Computed values

According to r²SCAN, the (101) surface of tetragonal SrCu2(BO3)2 (space group I4/mcm) (O termination above Cu, from the bulk band edges) has an electron affinity of 3.65 eV. At the r2SCAN+rVV10 level, a chemically disordered alloy of MgTe1−xSex (x = 0.889) (space group F-43m) shows a formation energy of -1.40 eV/atom. At the r2SCAN+U level, the (100) surface of MgNiO2 (space group I41/amd) (ending in MgNiO2 over MgNiO2) shows a filled surface states above valence top of 0.21 eV, an empty surface states below conduction bottom of 0.52 eV and a tensile surface stress averaged over directions of 3.5 N/m. According to HSE, a chemically disordered alloy of (AgxCu1−x)2ZnSnS4 (x = 0.2335) (space group I-42m) has a theoretical gap bowing of 0.43 eV. According to HSE, an As vacancy defect (Vac_As) in cubic TaRuAs (space group F-43m) has a transition level above valence band (+1/0) of 0.78 eV, a transition level below conduction band (+1/0) of 0.55 eV, a transition level above valence band (0/-1) of 0.88 eV, a transition level below conduction band (0/-1) of 0.45 eV, a transition level above valence band (-1/-2) of 1.05 eV and a transition level below conduction band (-1/-2) of 0.28 eV. According to r²SCAN, the (110) surface of X2-Y2SiO5 (SiO2 termination above O) has a surface energy of 1.34 J/m2. According to r²SCAN, the (010) surface of Ba2ZnO3 (space group C2/c) (ending in 2 Ba over 2 O) has an outer atoms move out from slab middle (Ba) of -0.12 Å. At the r²SCAN level, a nitrogen–silicon divacancy (Vac_N–Vac_Si) in β-Si3N4 (remark: v_Si can rearrange into a lower defect) shows a binding energy (positive if they attract) (v_N(+2) + v_Si(0) → v_N–v_Si(+2)) of 3.97 eV, a binding energy (positive if they attract) (v_N(+1) + v_Si(0) → v_N–v_Si(+1)) of 3.69 eV, a binding energy (positive if they attract) (v_N(+1) + v_Si(-1) → v_N–v_Si(0)) of 3.91 eV, a binding energy (positive if they attract) (v_N(+1) + v_Si(-2) → v_N–v_Si(-1)) of 4.04 eV and a binding energy (positive if they attract) (v_N(-1) + v_Si(-2) → v_N–v_Si(-3)) of 5.40 eV. According to r²SCAN, dilute B substituting for Ge (B_Ge) in hexagonal NbCrGe (space group P-62m) has a heat of solution at saturation of 0.80 eV, a change of volume of -13.2 Å³ per solute atom and a solute moment of -0.2 μB. According to DD-RSH-CAM, Sn substituting for In (Sn_In) in delafossite CuInO2 has a transition level above valence band (+1/0) of 2.39 eV and a transition level below conduction band (+1/0) of 0.10 eV. At the r2SCAN with HSE06 band edges level, Na on Sr's site in strontianite (SrCO3) (space group Pnma) (in the growth that favours it most) (remark: further charges may be stable) shows a formation energy with Fermi level at valence band top (charge 0) of 0.99 eV and a formation energy with Fermi level at valence band top (charge -1) of 2.66 eV. At the r2SCAN with HSE06 band edges level, C on Si's site in Ru2HfSi (space group Fm-3m) (in the growth that favours it most) (remark: further charges may be stable) shows a formation energy with Fermi level at valence band top (charge 0) of 4.27 eV and a formation energy with Fermi level at valence band top (charge -2) of 5.02 eV.